DFT results

Within transition-state theory on CCSD(T)//PBE0-D3(BJ), the gas-phase reaction TaF5 + H2O → TaF4(OH) + HF (remark: not checked against measurements; the saddle lies below the separated products; the barrier from the reactants' complex may be much higher) is found to have a log10 of the rate per molecule in s⁻¹ under 100 Pa of the co-reactant (200 °C) of 2.3, a log10 of the rate per molecule in s⁻¹ under 100 Pa of the co-reactant (300 °C) of 2.4 and a log10 of the rate per molecule in s⁻¹ under 100 Pa of the co-reactant (400 °C) of 2.5. gaseous HfF4(AsH3) (name: (arsine)tetrafluorohafnium) was studied in r2SCAN-D4//ωB97X-D3(BJ) (remark: not checked against measurements), where its vertical ionization energy equals 11.07 eV, its adiabatic ionization energy (the cation is in loosely held pieces) equals 9.58 eV, its adiabatic electron affinity equals 0.50 eV and its anion vertical detachment energy equals 1.66 eV. Within HISS, the Mo interstitial ($\mathrm{Mo_{i}}$) in baddeleyite-type hafnium oxide (total magnetic moment 1 μB for q = +1 and 0 μB for q = 0) (remark: the spin is unsure) is found to have a mass-weighted displacement ΔQ between the charge states (+1/0) of 2.49 amu^½ Å and a largest displacement of an atom between the charge states (+1/0) of 0.13 Å. Within RPBE//rev-vdW-DF2, the elementary step CH$_{2}$C(N)NH* → CH$_{2}$C(N)N* + H* at the Ni/Si-terminated (111) surface of NiSi (remark: the surface itself rearranges) is found to have an activation barrier from the adsorbed reactant of 1.52 eV. Within r2SCAN+rVV10, adsorbed InCl$_{3}$ on a bare β-Ga$_{2}$O$_{3}$ (010) surface (undissociated, 0.73 molecules/nm²) (remark: partly dissociated, with a bond stretched by over 18%; the surface is metastable, as it has a lower form; a bond of the surface opens) is found to have a deformation energy of the surface of 1.36 eV, a deformation energy of the adsorbate of 1.65 eV, an interaction energy of the deformed adsorbate and surface of -6.87 eV, a nonlocal dispersion term of the adsorption energy of -0.46 eV, a zero-point energy change on adsorption of 0.04 eV and a highest harmonic wavenumber of the adsorbate of 388 cm-1. La substituting for Al at the 180° domain wall on (10$\bar{1}$0) in wurtzite AlN (IDB* zigzag wall, q = 0, 93 Å² of wall per defect, wall kept planar as it moves) was studied in LDA on r2SCAN+rVV10 geometries (remark: not checked against measurements), where its barrier for the wall to step through the defect (easier direction) equals 3.278 eV, its barrier for the wall to step through the defect (harder direction) equals 3.341 eV, its highest overall climb for the wall to pass the defect (easier direction) equals 3.394 eV, its highest overall climb for the wall to pass the defect (harder direction) equals 3.437 eV and its barrier for the same area of wall without the defect equals 2.976 eV. The etch step (*O)3SiF + PF5(g) → (*O)2SiF2 + *OPF4 (PF5 breaking the Si-O back bond) on amorphous SiO$_{2}$ slab terminated with OH at an areal density of 4.1 nm⁻² (reacting Si: initial d(Si-F) = 1.56 Å, d(Si-O) = 1.61, 1.62, 1.63 Å, 1.61 Å bond broken, 1.45 nm² supercell) was studied in r2SCAN+rVV10 (remark: one patch of a glass that a learned potential made; one site of one small amorphous model; the surface is metastable, as it has a lower form), where its zero-point correction to the activation barrier (from the adsorbed state) equals 0.01 eV, its zero-point correction to the transition-state energy (relative to the separated reactants) equals 0.03 eV, its zero-point correction to the adsorption energy before reaction equals 0.02 eV and its zero-point correction to the reaction energy (from the separated reactants to the product) equals 0.02 eV. Within r2SCAN on HSE06 geometries, a native P interstitial ($\mathrm{P_{i}}$) in zinc-blende indium phosphide (F$\bar{4}$3m) (charge +2, spin 1/2, about C3v symmetry, nucleus: In with 4 P at 2.53 to 2.75 Å, 5.04 Å from the atom with the most spin, mean of 3 alike) (remark: this charge is never the stable one) is found to have a net spin on the atom (in its Voronoi cell) of 0.006 electrons. one N$_{2}$ on free-standing 1L h-BN with a ring hexavacancy (6 edge atoms, one H each) (noncovalently adsorbed) was studied in HSE06-D3(BJ) on r2SCAN+rVV10 geometries, where its theoretical gap between the filled and empty levels at Γ (in a periodic sheet of 72 atoms) equals 5.42 eV. An O atom (bonded to 3 Ga; 2.98 Å from the defect) at an O vacancy (charge +2; the missing O was bonded to 1 In and 2 Ga; nearest metals Ga at 2.3 Å, Ga at 2.3 Å, Ga at 2.6 Å, Ga at 2.8 Å and In at 3.1 Å) in a-InGaO (In:Ga = 1:1) was studied in HSE06 on r2SCAN geometries (remark: such values missed their lab check; a learned potential made the glass), where its quadrupole coupling C_Q of ¹⁷O equals 6.43 MHz. vacancy-compensated Y-doped Pca2₁ ZrO$_{2}$, Y on 6.25% of cation sites and vacancies on 1.56% of O sites (film orientation (111), biaxial strain -1%, one Zr$_{30}$Y$_{2}$O$_{63}$ SQS, switching path: uniform, via tetragonal) was studied in r2SCAN+rVV10, where its volume per cation site (at the transition state) equals 33.95 Å³ and its theoretical band gap (at the transition state) equals 4.1 eV. An inhibitor layer of methoxytrimethylsilane (bound by SiMe3(OMe) → SiC4H11O* + ½ H2) on clean Mo(110) (1.54 nm² supercell, coverage of 0.7 molecules/nm²) was studied in r2SCAN+rVV10, where its fraction of the surface covered by the molecules' van der Waals spheres equals 0.23, its diameter of the widest opening equals 8.6 Å and its mean height of the molecules' top atoms above the surface equals 5.9 Å.